First-principles data

1. Ca2ScBiO6 [P21/c], Sn substituting for Bi, 1 in 4: r²SCAN net spin moment of the cell 1 μB, largest spin moment on one atom 0.166 μB
2. Cs2TeOF4 [Cmcm], Sb substituting for Te, 1 in 4: DD-r²SCANH (remark: doubtful) calculated widest gap near the Fermi level 4.735 eV
3. tetragonal BaAg<sub>2</sub>Al<sub>2</sub> [#129], neutral O interstitial (O<sub>i</sub>), 30-atom cell, μ<sub>i</sub> = μ<sub>i</sub>(pure element): r²SCAN formation energy -4.35 eV
4. orthorhombic Ni<sub>5</sub>As<sub>2</sub> [#72]: r²SCAN+rVV10 density of states within about 0.4 eV of the Fermi level 0.625 states/eV per atom
5. Ta2Nb4MoW5 [Cm]: r²SCAN density of states within about 0.4 eV of the Fermi level 0.724 states/eV per atom, energy of mixing from TaNb2Mo3 and TaNb2W3 in the P2/m structure -0.343 meV/atom
6. cubic AgBC<sub>4</sub>N<sub>4</sub> (silver tetracyanoborate) [#215]: DFT-LDA mean electron effective mass 2.93 electron masses
7. cubic KTlCl<sub>2</sub> [#225], (110) face, 10.6 Å thin film: PET-OMat-S (machine-learned potential) surface energy 0.13 J/m²
8. triclinic ordered PbSe<sub>0.25</sub>Te<sub>0.75</sub> [#2], Bi incorporated on the Pb sublattice (Bi<sub>Pb</sub>) (next to 1 Se and 5 Te), 1 in every 16 substituted: GGA-PBEsol substitution energy 0.84 eV
9. rhombohedral Pd<sub>3</sub>In<sub>2</sub>S<sub>2</sub> [#166], neutral O interstitial (O<sub>i</sub>), simulation box of 28 atoms: HSE density of states within about 0.4 eV of the Fermi level 0.294 states/eV per atom
10. Co2PtPdSi2 [P4mm], neutral Pd-on-Si antisite (next to 4 Co, 4 Pd and 1 Pt), 24-atom cell: GGA-PBEsol density of states within about 0.4 eV of the Fermi level 0.891 states/eV per atom, spin polarisation near the Fermi level -22.20 %, net spin moment of the cell 4.265 μB, largest spin moment on one atom 0.808 μB
11. trigonal BaZn<sub>2</sub>Sb<sub>2</sub> [#164], (11-20) face, 4.5 Å thin film: r²SCAN calculated smallest direct gap 1.586 eV
12. tetragonal Y<sub>5</sub>GeTe<sub>4</sub> [#87], (001) face, 12.0 Å thin film: HSEsol calculated band gap 0.00 eV
13. orthorhombic Pt<sub>5</sub>In<sub>2</sub>Ga [#55]: r²SCAN+rVV10 (remark: doubtful: it includes the strain energy of another functional's geometry) energy of mixing from Pt5Ga3 and Pt5In3 in the Pbam structure -6.805 meV/atom
14. rhombohedral AgNO<sub>3</sub> (silver(I) nitrate) [#167], neutral O-site vacancy (V<sub>O</sub>), 30-atom cell, μ<sub>i</sub> = μ<sub>i</sub>(pure element): r²SCAN+D3(BJ) (remark: doubtful: it includes the strain energy of another functional's geometry) formation energy 1.34 eV
15. monoclinic RuRhTe<sub>4</sub> [#14], neutral Ru-site vacancy (V<sub>Ru</sub>), 24-atom cell, μ<sub>i</sub> = μ<sub>i</sub>(pure element): PET-OMat-S (machine-learned potential) formation energy 0.93 eV
16. monoclinic MgVI<sub>4</sub> [#10]: MACE-MPA-0+D3(BJ) (machine-learned potential) volume 33.4 Å³ per atom